First-principles data

unsupported (011) nanosheet comprising 8 cationic layers of orthorhombic Pca21-Hf0.5Zr0.5O2, spontaneous polarization along c, Hf and Zr on alternating atomic planes, 1 F⁻ per 37 Å² added at the positive surface with an equal number of O exchanged for F at the negative one / LDA on r²SCAN+rVV10 geometries (remark: not checked against measurements; the bare film is only metastable) / energy change from the bare film (per pair of charges put on the faces, taking up HF and giving off H2O, negative if favorable) -3.757 eV